Calculated properties

Q: What does hybrid DFT (HSE06) give for KBF4 (space group F-43m)?
A: The calculated direct band gap is 9.41 eV.

Task: estimate the hybrid DFT (HSE06) result for NaAl(SO₄)₂ (space group C2/m).
Answer: calculated direct band gap 8.05 eV